Calculated properties

- GeSeTe (P3m1, #156): rev-vdW-DF2 volume 25 Å³/atom
- M-yttrium niobate, Si_Nb, 1 in 4: AM05 total magnetization of the cell 1 μ_B, largest atomic spin magnetic moment 0.157 μ_B
- ScZrZn3 (Cmcm, #63), (010) facet, 12.7 Å film: SG4 (remark: doubtful: it includes the strain energy of another functional's geometry) surface formation energy 1.3 J/m2
- LaH2Cl (R-3m), sheet, 3 layers: r2SCAN+D3(BJ) CBM depth below vacuum 3.8 eV
- LaRh6Si3Sb (P-6m2, #187): OFR2 density of states N(E) averaged over approximately E_F ± 0.4 eV 0.419 states/eV per atom
- Hf3Zr2N4 (C2/m, #12): DFT-PBEsol volume 13 Å³/atom
- ordered GeS0.25Se0.75, Te_Se (site 1 of 2) in a sheet, 8.33% Te: HLE17 calculated width of the largest electronic gap close to E_F 1.482 eV, calculated E_LUMO − E_HOMO 1.482 eV
- vanadium diselenide (VSe2), I_Se in a sheet, 12.5% I: PBEsol+SOC (remark: doubtful) work function 4.9 eV